Calculated properties

Task: estimate the LDA result for neutral V_Hf in NbHfN2 (space group No. 156) (36 atoms per supercell).
Answer: DOS within ~0.4 eV of EF 0.289 states/eV per atom

Q: What does PBEsol give for neutral Ge_W in WGeSi (space group No. 107) (27 atoms per supercell)?
A: The DOS within ~0.4 eV of EF is 0.247 states/eV per atom.

Q: What does PBEsol give for a neutral Mg vacancy in Li2MgPb (space group Fm-3m) (32-atom cell) (remark: doubtful)?
A: The DOS within ~0.4 eV of EF is 0.259 states/eV per atom.

Q: What does RPBE give for Ni_Cu in CuSrP (space group No. 194) (25% Ni doping)?
A: The DOS within ~0.4 eV of EF is 0.256 states/eV per atom.

Q: What does PBEsol give for Pb substituting for Ag in AgCuAl3 (space group P3m1) (1 in 6)?
A: The DOS within ~0.4 eV of EF is 0.299 states/eV per atom.

Task: estimate the r²SCAN result for neutral V_N (site 1 of 2) in Hf4CN2 (space group No. 119) (35 atoms per supercell).
Answer: DOS within ~0.4 eV of EF 0.456 states/eV per atom

Task: estimate the PBEsol result for Zn6AuNi5 (space group No. 47).
Answer: DOS within ~0.4 eV of EF 0.352 states/eV per atom

Q: What does PBEsol give for LaCa4Sr3 (space group No. 229)?
A: The DOS within ~0.4 eV of EF is 1.457 states/eV per atom, the Hill-averaged shear modulus GH is 9.55 GPa, the modulus of elasticity (Hill average) is 24.19 GPa, the highest Γ-point phonon frequency of the simulation cell is 148.7 cm⁻¹ and the enthalpy of mixing ΔH_mix from the Pm-3m end members SrCa and CaLa is 22.86 meV per atom.

Task: estimate the PBEsol result for Ga_Zn in ThCr2Si2-type Zn2BaP2 (25% Ga doping).
Answer: DOS within ~0.4 eV of EF 0.234 states/eV per atom

Q: What does MS2 give for Br substituting for S (next to 3 Sn) in MoSn3S8 (space group R-3m) (6.25% Br) (remark: doubtful)?
A: The DOS within ~0.4 eV of EF is 0.295 states/eV per atom.

Task: estimate the PBE result for Ru2LaSi2 (space group No. 139).
Answer: DOS within ~0.4 eV of EF 0.480 states/eV per atom

Q: What does r²SCAN give for Zr_Nb in NbTa2Si6 (space group No. 21) (1 out of 4)?
A: The DOS within ~0.4 eV of EF is 0.283 states/eV per atom.

Task: estimate the SCAN result for N_O (next to 1 Ru and 2 Ti) in RuTiO4 (space group No. 113) (12.5% N doping).
Answer: DOS within ~0.4 eV of EF 0.487 states/eV per atom

Q: What does LAK give for Ru6MoW (space group No. 187)?
A: The DOS within ~0.4 eV of EF is 0.967 states/eV per atom.

Q: What does revPBE+D3(BJ) give for Pb2Ge5Si5 (space group P3m1)?
A: The DOS within ~0.4 eV of EF is 0.105 states/eV per atom.

Task: estimate the vdW-DF-C09 result for neutral V_Ni in NiPtCo2Fe2 (space group No. 99) (24 atoms per supercell).
Answer: DOS within ~0.4 eV of EF 0.885 states/eV per atom, spin polarisation near the Fermi level -52.37 %, cell spin magnetic moment 39.5 μB and largest atomic spin magnetic moment 2.884 μB

Task: estimate the LDA result for InAg2Sb (space group Pmm2).
Answer: DOS within ~0.4 eV of EF 0.360 states/eV per atom and highest Γ-point phonon frequency of the simulation cell 141.4 cm⁻¹

Q: What does PBE+D3(BJ) give for Ta_Nb in WNbS4 (space group No. 187) (1 out of 4)?
A: The DOS within ~0.4 eV of EF is 0.351 states/eV per atom.

Q: What does rSCAN give for a neutral Cr vacancy in HfZrCrN3 (space group P3m1) (24-atom cell)?
A: The DOS within ~0.4 eV of EF is 0.263 states/eV per atom, the spin polarisation near the Fermi level is -4.18 %, the cell spin magnetic moment is 5.901 μB and the largest atomic spin magnetic moment is 2.315 μB.

Q: What does PBEsol give for As_P (8-fold site) in Sc3P2 (space group No. 83) (6.25% As doping)?
A: The DOS within ~0.4 eV of EF is 0.836 states/eV per atom.

Q: What does rSCAN give for a neutral H interstitial in HfTiC2 (space group R-3m) (28-atom cell)?
A: The DOS within ~0.4 eV of EF is 0.140 states/eV per atom.

Task: estimate the PBEsol result for neutral H_i in C49 hafnium disilicide (space group No. 63) (30 atoms per supercell).
Answer: DOS within ~0.4 eV of EF 0.283 states/eV per atom

Task: estimate the PBE result for neutral Li_i in ZnCuS2 (space group No. 156) ((0001)-oriented, in-plane biaxial strain of +2%, supercell size 36 atoms).
Answer: DOS within ~0.4 eV of EF 0.452 states/eV per atom

Q: What does LDA give for neutral V_Ir in iridium dioxide (space group No. 136) (24 atoms per supercell)?
A: The DOS within ~0.4 eV of EF is 0.542 states/eV per atom.